First-principles data

Compound & Case & Functional & Remark & Result \\
\hline
Si(111), with one H on each top Si atom & etch step (*Si)GeBr3 + HBr(g) → *SiH + GeBr4(g) (HBr breaking the last Ge-Si back bond), 1.15 nm² cell & HSE06-D3(BJ)//r²SCAN+rVV10 & not checked against measurements & pre-reaction adsorption energy (negative = favorable) -0.31 eV; reaction energy from separated reactants to separated products 0.39 eV; energy of the adsorbed products relative to the separated reactants -0.17 eV; E_des of the gaseous product 0.55 eV \\
amorphous Si3N4 with 4.3 NH2 and 4.3 NH per nm² & etch step (*N)3Si(NH2) + HCl(g) → (*N)3SiCl + NH3(g) (HCl replacing NH2), at the Si that starts bonded to N at 1.73, N at 1.73, N at 1.79 and N at 1.79 Å, whose 1.73 Å bond breaks, 1.16 nm² cell & RPBE//r²SCAN+rVV10 & not checked against measurements; a proton is already shared or passed in the adsorbed state; one patch of a glass that a learned potential made; one site of one small amorphous model; the surface is metastable, as it has a lower form & pre-reaction adsorption energy (negative = favorable) -0.70 eV \\
(101) surface of α-cristobalite SiO2 with 4.9 Q³ silanols per nm² & reaction Mg-O-H* + LaCp3 → Mg-O-La(C5H5)2* + CpH (next cycle's ligand exchange; following O-H* + MgCp2 → O-Mg(C5H5)* + CpH and then O-Mg(C5H5)* + H2O → O-Mg(OH)* + CpH; the grafted Mg is bonded to two O and one OH of the surface), 1.63 nm² cell & RPBE//r²SCAN+rVV10 & not checked against measurements; the reference surface relaxed to a lower form; the starting fragment isn't quite the equation's & adsorption energy prior to reaction (negative values indicate binding) 0.46 eV; reaction energy from separated reactants to separated products -0.63 eV; ΔE (separated reactants → adsorbed products, before desorption) 0.08 eV; ΔE_des (gaseous product) -0.71 eV \\
Ge(111) surface with each topmost Ge atom bonded to one H atom & etch step (*Ge)SiBr3 + HF(g) → *GeH + SiBr3F(g) (HF breaking the last Si-Ge back bond), 1.25 nm² cell & HSE06-D3(BJ)//r²SCAN+rVV10 with a ωB97M-V cluster correction & not checked against measurements & pre-reaction adsorption energy (negative = favorable) -0.19 eV; reaction energy from separated reactants to separated products -0.54 eV; energy of the adsorbed products relative to the separated reactants -0.92 eV; E_des of the gaseous product 0.38 eV \\
α-phase Al2O3(0001) surface after hydroxylation, with an areal density of bridging OH of 15.3 nm⁻² & reaction O-H* + Sb(NMe2)3 → O-Sb(NMe2)2* + HNMe2 (first ligand exchange), 1.37 nm² cell & rev-vdW-DF2//r²SCAN+rVV10 & not checked against measurements & adsorption energy prior to reaction, negative for binding -0.74 eV; reaction energy from separated reactants to separated products -0.87 eV; reaction energy at the most stable site found, from separated reactants to separated products -1.00 eV; reaction energy ΔE, separated reactants → adsorbed products (before desorption) -0.50 eV \\